{"compound": "MnNi4Al6", "space_group": "Immm", "method": "r²SCAN", "maximum atomic magnetic moment μ_max [μ_B]": 2.59, "magnetization [T]": 0.00, "absolute value of the spin polarization at EF [%]": 0.00, "FM stabilisation energy against the most favourable competing order [meV per magnetic atom]": -61}
{"compound": "Fe7B3", "space_group": "P63mc", "method": "PBEsol", "maximum atomic magnetic moment μ_max [μ_B]": 1.75, "magnetization [T]": 1.54, "absolute value of the spin polarization at EF [%]": 8, "FM stabilisation energy against the most favourable competing order [meV per magnetic atom]": 47}
{"compound": "K13Fe17O32", "space_group": "I-4", "method": "HSE06", "remark": "the magnetic order is undecided", "maximum atomic magnetic moment μ_max [μ_B]": 3.87, "magnetization [T]": 0.06, "FM stabilisation energy against the most favourable competing order [meV per magnetic atom]": -349}
{"compound": "MnZn2Ga2P4", "space_group": "Cm", "method": "r2SCAN+rVV10", "maximum atomic magnetic moment μ_max [μ_B]": 3.57, "magnetization [T]": 0.12, "absolute value of the spin polarization at EF [%]": 38, "FM stabilisation energy against the most favourable competing order [meV per magnetic atom]": -31}
{"compound": "NaNiF3", "space_group": "Cmcm", "method": "r²SCAN", "maximum atomic magnetic moment μ_max [μ_B]": 1.71, "magnetization [T]": 0.00, "FM stabilisation energy against the most favourable competing order [meV per magnetic atom]": -12, "experimental value": "NaNiF3 (orthorhombic, Pnma): ordered moment 2 μB (for Ni, 4.2 K); NaNiF3 (phase not stated): saturation moment per atom 0.0118 μB (in a saturating field, 77 K, weak ferromagnetic moment of canted antiferromagnet)"}
{"compound": "LaMn3AlN4", "space_group": "Pmm2", "method": "r²SCAN", "maximum atomic magnetic moment μ_max [μ_B]": 3.25, "magnetization [T]": 0.12, "absolute value of the spin polarization at EF [%]": 31, "FM stabilisation energy against the most favourable competing order [meV per magnetic atom]": -161}
{"compound": "Al2NbWO4Cl8", "space_group": "C2/m", "method": "r2SCAN+U+rVV10", "remark": "the magnetic order is undecided", "maximum atomic magnetic moment μ_max [μ_B]": 0.40, "magnetization [T]": 0.04, "FM stabilisation energy against the most favourable competing order [meV per magnetic atom]": 0.0}
{"compound": "Sc2RhO5", "space_group": "C2/c", "method": "r²SCAN", "maximum atomic magnetic moment μ_max [μ_B]": 0.50, "magnetization [T]": 0.00, "FM stabilisation energy against the most favourable competing order [meV per magnetic atom]": -6}
{"compound": "Fe3VS4", "space_group": "P63mc", "method": "r2SCAN+rVV10", "maximum atomic magnetic moment μ_max [μ_B]": 3.20, "magnetization [T]": 0.00, "FM stabilisation energy against the most favourable competing order [meV per magnetic atom]": -226}
{"compound": "Ti7Mn8ZnH2", "space_group": "Cmmm", "method": "r²SCAN", "maximum atomic magnetic moment μ_max [μ_B]": 3.13, "magnetization [T]": 0.66, "absolute value of the spin polarization at EF [%]": 46}
{"compound": "Ba2V2Se5", "space_group": "P-1", "method": "r²SCAN", "remark": "the magnetic order is undecided", "maximum atomic magnetic moment μ_max [μ_B]": 1.95, "magnetization [T]": 0.14, "absolute value of the spin polarization at EF [%]": 100, "FM stabilisation energy against the most favourable competing order [meV per magnetic atom]": -7}
{"compound": "Fe5Si2S", "space_group": "I4/mmm", "method": "r²SCAN", "remark": "the magnetic order is undecided", "maximum atomic magnetic moment μ_max [μ_B]": 2.84, "magnetization [T]": 1.03, "absolute value of the spin polarization at EF [%]": 0.00, "FM stabilisation energy against the most favourable competing order [meV per magnetic atom]": 0.0}
{"compound": "Ni3MoO6", "space_group": "R-3", "method": "r2SCAN+U", "maximum atomic magnetic moment μ_max [μ_B]": 1.67, "magnetization [T]": 0.00, "FM stabilisation energy against the most favourable competing order [meV per magnetic atom]": -6}
{"compound": "ZnVS3", "space_group": "C2221", "method": "r2SCAN+rVV10", "maximum atomic magnetic moment μ_max [μ_B]": 1.10, "magnetization [T]": 0.00, "FM stabilisation energy against the most favourable competing order [meV per magnetic atom]": -15}
{"compound": "AgCo2InTe6", "space_group": "P21", "method": "r2SCAN+rVV10", "remark": "the magnetic order is undecided", "maximum atomic magnetic moment μ_max [μ_B]": 1.23, "magnetization [T]": 0.09, "absolute value of the spin polarization at EF [%]": 100, "FM stabilisation energy against the most favourable competing order [meV per magnetic atom]": 0.0}
{"compound": "AlMo3O6", "space_group": "R-3", "method": "r²SCAN", "remark": "the magnetic order is undecided", "maximum atomic magnetic moment μ_max [μ_B]": 0.11, "magnetization [T]": 0.00, "FM stabilisation energy against the most favourable competing order [meV per magnetic atom]": 0.0}
{"compound": "ScMo3Mn2Ru6Ga4", "space_group": "R-3m", "method": "r²SCAN", "maximum atomic magnetic moment μ_max [μ_B]": 3.36, "magnetization [T]": 0.00, "absolute value of the spin polarization at EF [%]": 0.00, "FM stabilisation energy against the most favourable competing order [meV per magnetic atom]": -83}
{"compound": "KCo2Te2", "space_group": "Cmmm", "method": "r²SCAN", "maximum atomic magnetic moment μ_max [μ_B]": 2.03, "magnetization [T]": 0.00, "FM stabilisation energy against the most favourable competing order [meV per magnetic atom]": -41}
{"compound": "LiCa6Ni3O12", "space_group": "C2", "method": "r²SCAN", "maximum atomic magnetic moment μ_max [μ_B]": 1.90, "magnetization [T]": 0.00, "FM stabilisation energy against the most favourable competing order [meV per magnetic atom]": -3}
{"compound": "Fe2PdSb6", "space_group": "P21212", "method": "r2SCAN+rVV10", "maximum atomic magnetic moment μ_max [μ_B]": 1.63, "magnetization [T]": 0.00, "absolute value of the spin polarization at EF [%]": 0.00, "FM stabilisation energy against the most favourable competing order [meV per magnetic atom]": -49.8}
{"compound": "Zn3Co2MnO6", "space_group": "Pm", "method": "r2SCAN+U", "remark": "the magnetic order is undecided", "maximum atomic magnetic moment μ_max [μ_B]": 3.96, "magnetization [T]": 0.00, "FM stabilisation energy against the most favourable competing order [meV per magnetic atom]": -87}
{"compound": "VRh", "space_group": "Pm-3m", "method": "r2SCAN+rVV10", "maximum atomic magnetic moment μ_max [μ_B]": 1.49, "magnetization [T]": 0.83, "absolute value of the spin polarization at EF [%]": 76, "FM stabilisation energy against the most favourable competing order [meV per magnetic atom]": 15}
{"compound": "In2WO7", "space_group": "P-1", "method": "r2SCAN+rVV10", "maximum atomic magnetic moment μ_max [μ_B]": 0.57, "magnetization [T]": 0.00, "FM stabilisation energy against the most favourable competing order [meV per magnetic atom]": -18}
{"compound": "Y3FeAl3Si2", "space_group": "P-62m", "method": "r²SCAN", "maximum atomic magnetic moment μ_max [μ_B]": 2.17, "magnetization [T]": 0.00, "absolute value of the spin polarization at EF [%]": 0.00, "FM stabilisation energy against the most favourable competing order [meV per magnetic atom]": -225}
{"compound": "CuMgNiCoSe4", "space_group": "P4/nmm", "method": "r2SCAN+rVV10", "maximum atomic magnetic moment μ_max [μ_B]": 2.29, "magnetization [T]": 0.00, "absolute value of the spin polarization at EF [%]": 0.00, "FM stabilisation energy against the most favourable competing order [meV per magnetic atom]": -95}
{"compound": "Ba2AgO3", "space_group": "Immm", "method": "r²SCAN", "maximum atomic magnetic moment μ_max [μ_B]": 0.13, "magnetization [T]": 0.00, "FM stabilisation energy against the most favourable competing order [meV per magnetic atom]": -8}
{"compound": "Cu2RuO3", "space_group": "C2/m", "method": "r²SCAN", "maximum atomic magnetic moment μ_max [μ_B]": 0.91, "magnetization [T]": 0.34, "absolute value of the spin polarization at EF [%]": 100, "FM stabilisation energy against the most favourable competing order [meV per magnetic atom]": 7}
{"compound": "Cu5MnO4", "space_group": "C2/m", "method": "r2SCAN+U", "remark": "the magnetic order is undecided", "maximum atomic magnetic moment μ_max [μ_B]": 2.78, "magnetization [T]": 0.00, "absolute value of the spin polarization at EF [%]": 6, "FM stabilisation energy against the most favourable competing order [meV per magnetic atom]": -41}
{"compound": "MnTiTe2", "space_group": "P-3m1", "method": "r²SCAN", "maximum atomic magnetic moment μ_max [μ_B]": 4.31, "magnetization [T]": 0.00, "absolute value of the spin polarization at EF [%]": 0.00, "FM stabilisation energy against the most favourable competing order [meV per magnetic atom]": -126}
{"compound": "IrV2O7", "space_group": "Pnna", "method": "r2SCAN+rVV10", "maximum atomic magnetic moment μ_max [μ_B]": 0.27, "magnetization [T]": 0.00, "FM stabilisation energy against the most favourable competing order [meV per magnetic atom]": -14}
{"compound": "CaCuMgVSe4", "space_group": "P4/nmm", "method": "r²SCAN", "maximum atomic magnetic moment μ_max [μ_B]": 2.30, "magnetization [T]": 0.00, "absolute value of the spin polarization at EF [%]": 0.00, "FM stabilisation energy against the most favourable competing order [meV per magnetic atom]": -4}
{"compound": "Lu3Cr2Si3", "space_group": "Cmcm", "method": "r²SCAN", "maximum atomic magnetic moment μ_max [μ_B]": 3.02, "magnetization [T]": 0.00, "absolute value of the spin polarization at EF [%]": 0.00, "FM stabilisation energy against the most favourable competing order [meV per magnetic atom]": -66.5}